aqueous Si(OH)2F-OSi(OH)3 + OH⁻ reaction (Si–O cleavage, SiO2 cluster model), 2 additional explicit water molecules, 1 M etchant, associative mechanism; DLPNO-CCSD(T)/CBS//B3LYP-D4 plus ωB97M-V/SMD solvation (remark: this method missed its lab check); G(reactant complex) − G(separated reactants) at 25 °C: -43.9 kJ mol⁻¹; first transition-state free energy with respect to infinitely separated reactants (silicon–oxygen bond formation and hydrogen transfer, 25 °C): -5.1 kJ mol⁻¹; ΔG_IM relative to the sum of the isolated reactants (adduct intermediate, T = 25 °C): -51.2 kJ mol⁻¹; G_rel(TS2) at 25 °C (Si–O bond rupture, isolated reactants = 0): -8.5 kJ mol⁻¹; Gibbs energy ΔG of the post-reactive complex relative to the reactants at infinite separation (25 °C): -30.6 kJ mol⁻¹
the aqueous cleavage of the Si-N bond of Si(NH2)F2-NHSiH3 (a cluster model of silicon nitride) by F⁻, 3 further explicit waters, etchant at 1 mol/L, associative path; DLPNO-CCSD(T)/CBS//B3LYP-D4 plus ωB97M-V/SMD solvation (remark: this method missed its lab check); G(reactant complex) − G(separated reactants) at 25 °C: 29.1 kJ mol⁻¹; ΔG‡(TS1) vs. separated reactants (Si–O formation, 25 °C): 58.5 kJ mol⁻¹; ΔG for forming the first intermediate, an adduct, from the separate reactants at 25 °C: 34.7 kJ mol⁻¹; relative Gibbs energy of TS2 (2 H transfers, 25 °C, separated reactants = 0): 61.6 kJ mol⁻¹; relative free energy at 25 °C of the adduct formed as the second intermediate, with the sum of the isolated reactants set to zero: 27.0 kJ mol⁻¹; free energy of the third transition state (2 hydrogen transfers) relative to the isolated reactants at 25 °C: 31.1 kJ mol⁻¹
Si–N bond cleavage in the silicon oxynitride cluster model Si(NHSiH3)(OSiH3)(OH)-NHSiH3 by HF together with H3O⁺ in aqueous solution, 3 more waters included explicitly, 1 mol dm⁻³ etchant with its components already associated, proceeds associatively; ωB97M-V/C-PCM//B3LYP-D4 (remark: this method missed its lab check); G(reactant complex) − G(separated reactants) at 25 °C: 15.9 kJ mol⁻¹; first transition-state free energy with respect to infinitely separated reactants (silicon–fluorine bond formation and hydrogen transfer, 25 °C): 21.1 kJ mol⁻¹; ΔG for forming the first intermediate, an adduct, from the separate reactants at 25 °C: -10.7 kJ mol⁻¹; relative free energy at 25 °C of the adduct formed as the second intermediate, with the sum of the isolated reactants set to zero: -3.9 kJ mol⁻¹; Gibbs energy ΔG of transition state 2 (transfer of hydrogen) relative to the infinitely separated reactants at 25 °C: -7.0 kJ mol⁻¹; relative Gibbs energy of intermediate 3 (adduct, 25 °C, separated reactants = 0): -38.9 kJ mol⁻¹
rupture of the Si–N linkage of Si(NH2)2F–NHSiH3 (a molecular model of silicon nitride) by H3PO4 and H3O⁺ acting together in water, 3 more waters included explicitly, 1 mol dm⁻³ etchant with its components already associated, proceeds associatively; r²SCAN-D4/SMD//B3LYP-D4 (remark: this method missed its lab check); G(reactant complex) − G(separated reactants) at 25 °C: -22.3 kJ mol⁻¹; ΔG for forming the first intermediate, an adduct, from the separate reactants at 25 °C: -51.5 kJ mol⁻¹; relative Gibbs energy of TS2 (3 H transfers, 25 °C, separated reactants = 0): -56.5 kJ mol⁻¹; relative free energy at 25 °C of the adduct formed as the second intermediate, with the sum of the isolated reactants set to zero: -88.2 kJ mol⁻¹; Gibbs free energy of TS3 (Si-O bond formation) relative to the separated reactants at 25 °C: -39.3 kJ mol⁻¹; relative Gibbs energy of intermediate 3 (adduct, 25 °C, separated reactants = 0): -89.3 kJ mol⁻¹
the aqueous cleavage of the Si-O bond of Si(OSiH3)2(OH)-OSiH3 (a cluster model of SiO2) by HF, 3 further explicit waters, etchant at 1 mol/L, associative path; LC-ωPBE-D3(BJ)/SMD//B3LYP-D4 (remark: this method missed its lab check); G(reactant complex) − G(separated reactants) at 25 °C: 26.0 kJ mol⁻¹; Gibbs energy change at 25 °C on going from the separated reactants to transition state 1 (Si-F formation accompanied by 2 H transfers): 62.5 kJ mol⁻¹; ΔG for forming the first intermediate, an adduct, from the separate reactants at 25 °C: 53.6 kJ mol⁻¹; relative free energy at 25 °C of the adduct formed as the second intermediate, with the sum of the isolated reactants set to zero: 46.2 kJ mol⁻¹; Gibbs energy ΔG of the post-reactive complex relative to the reactants at infinite separation (25 °C): 20.3 kJ mol⁻¹
Si–N bond-breaking reaction between H3PO4 and Si(OH)2F-NHSiH3 (silicon nitride in the cluster approximation) under aqueous conditions, 3 additional explicit water molecules, 1 M etchant, associative mechanism; r²SCAN-D4/SMD//B3LYP-D4 (remark: this method missed its lab check); G(reactant complex) − G(separated reactants) at 25 °C: 7.5 kJ mol⁻¹; ΔG‡(TS1) vs. separated reactants (Si–O formation, 25 °C): 26.4 kJ mol⁻¹; ΔG for forming the first intermediate, an adduct, from the separate reactants at 25 °C: 13.9 kJ mol⁻¹; Gibbs energy ΔG of transition state 2 (transfer of hydrogen) relative to the infinitely separated reactants at 25 °C: 21.3 kJ mol⁻¹; relative free energy at 25 °C of the adduct formed as the second intermediate, with the sum of the isolated reactants set to zero: -5.5 kJ mol⁻¹; ΔG(separated reactants → Si-N cleavage TS3) at 25 °C: 13.1 kJ mol⁻¹
Si–O bond cleavage in Si(OSiH3)2(OH)-OSiH3 (SiO2 cluster model) by HF2⁻ and NH4⁺ in aqueous solution, 3 more waters included explicitly, 1 mol dm⁻³ etchant with its components already associated, proceeds associatively; ωB97M-V/C-PCM//B3LYP-D4 (remark: this method missed its lab check); G(reactant complex) − G(separated reactants) at 25 °C: 24.6 kJ mol⁻¹; ΔG‡(TS1) vs. separated reactants (Si–F formation, 25 °C): 59.6 kJ mol⁻¹; ΔG for forming the first intermediate, an adduct, from the separate reactants at 25 °C: 39.8 kJ mol⁻¹; Gibbs energy ΔG of transition state 2 (transfer of hydrogen) relative to the infinitely separated reactants at 25 °C: 49.9 kJ mol⁻¹; relative free energy at 25 °C of the adduct formed as the second intermediate, with the sum of the isolated reactants set to zero: 43.1 kJ mol⁻¹; ΔG(separated reactants → Si-O cleavage TS3) at 25 °C: 50.2 kJ mol⁻¹
breaking of the silicon-silicon bond in Si(SiH3)(OH)F-SiH3 (a molecular model of silicon) by the F⁻ ion in water, 3 additional explicit water molecules, 1 M etchant, associative mechanism; ωB97M-V/SMD//B3LYP-D4 (remark: this method missed its lab check); G(reactant complex) − G(separated reactants) at 25 °C: 17.6 kJ mol⁻¹; ΔG for forming the first intermediate, an adduct, from the separate reactants at 25 °C: 1.0 kJ mol⁻¹; free energy of the second transition state (Si–Si bond breaking) with respect to the isolated reactants at 25 °C: 42.7 kJ mol⁻¹; relative free energy of the bond-cleaved second intermediate bearing a new group on its center (25 °C, sum of isolated reactants set to zero): 30.5 kJ mol⁻¹; free energy of the third transition state (2 hydrogen transfers) relative to the isolated reactants at 25 °C: 42.5 kJ mol⁻¹; Gibbs energy ΔG of the post-reactive complex relative to the reactants at infinite separation (25 °C): -114.5 kJ mol⁻¹